Calculations on the (110) surface plane of Zn2GeO4 in I-42d, #122 (5.0 Å slab) with PBEsol yield an ionization potential (IP) of 7.92 eV.